r2SCAN+rVV10 run on Sn3Ge3Cl16 (space group P1) finished: lattice constant a = 6.332 Å, lattice constant b = 6.952 Å, lattice constant c = 13.18 Å, density = 3.312 g/cm³, mean distance to the nearest neighbour = 2.356 Å, shortest distance from Ge to its first shell of neighbours = 2.189 Å
WC run on Ti2Nb2AgCu5 (space group P4mm) finished: density of states within about 0.2 eV of the Fermi level = 0.760 states/eV per atom, spin polarisation near the Fermi level = -0.99 %, largest spin moment on one atom = 0.220 μB
PET-OMat-S (machine-learned potential) run on Hf5Au3 (space group P4/mmm) finished: volume = 20 Å³ per atom
GGA-PBEsol run on SrMgHg2In2 (space group P-3m1) finished: energy of formation = -0.3 eV per atom